When TaWCN (P3m1) is calculated with PET-OMat-S (machine-learned potential), the E$_f$ is -0.61 eV atom⁻¹. We ran rev-vdW-DF2 on ZnSnPb$_2$O$_4$ (I4mm) and found that its E$_f$ is -1.27 eV atom⁻¹. When hawleyite (CdS) (-1% [001] uniaxial strain) is calculated with GW (G₀W₀@PBE), the calculated VBM–CBM gap is 1.90 eV. In the lab, unstrained CdS (zincblende, F-43m) shows a band gap of 2.53 eV (300 K, direct). When Al8Te2Se5S (Pm) (+4.5% uniaxial strain along [100]) is calculated with PBE+D3(BJ), the a is 6.847 Å, the b is 3.763 Å, the cell parameter along the c axis is 16.39 Å, the volumetric mass density is 3.531 g/cc, the mean NN distance is 2.477 Å and the d$_{min}$(Se–first shell) is 2.463 Å. When 10H-SiC (P3m1) (at a pressure of 15 GPa) is calculated with r²SCAN, the electron effective mass is 0.46 m_0. In the lab, SiC (phase not stated) at ambient pressure shows an electron mass of 0.6 m_e. We ran r²SCAN on ZrNbNi2 (Pm) and found that its E$_f$ is -0.27 eV atom⁻¹. We ran MACE-MPA-0 (machine-learned potential) on ordered ScIn$_{0.5}$Ga$_{0.5}$Se$_3$ (R3) and found that its elastic constant C$_{44}$ is 15.72 GPa. When ordered W$_{0.5}$Mo$_{0.5}$PI (P$\bar{6}$m2) is calculated with PBE+D3(BJ), the cell volume per atom is 19.4 Å3/atom.